Computed values

## a CuInP2S6-type monolayer of CuInP2S6, at -4% biaxial strain, in a form with no polar shift, on the polar form's lattice
PBEsol results
remark: not checked against measurements
relative energy (polar phase taken as zero): 74.82 meV per 10-atom cell